r²SCAN + SOC run on sodium yttrium bismuth sulfide Na4Y3BiS8 (No. 166) finished: valence spin splitting = 0.00 meV, valence spin splitting coefficient α = 0.00 eV Å, conduction spin splitting = 0.00 meV, conduction spin splitting coefficient α = 0.00 eV Å